[HSE] LuGdBr6, free-standing 2D crystal: E_vac − E_VBM = 8.40 eV
[r²SCAN] GaInAsSb [Pmm2, orthorhombic]: cell volume per atom = 28.7 Å³/atom